According to PBEsol + Boltzmann transport, C14 Os₂Y (remark: the same calculation in r2SCAN missed its lab check; the phonons aren't converged; the lattice has imaginary phonons at 295 K in one or more functionals; the mean free path is too short for Boltzmann transport to be reliable) has a ρ_ph along the a axis at 373 K of 107 uOhm cm, a phonon-limited electrical resistivity along c at 373 K of 59.5 uOhm cm and a direction-averaged phonon-limited resistivity at 373 K of 84.5 uOhm cm.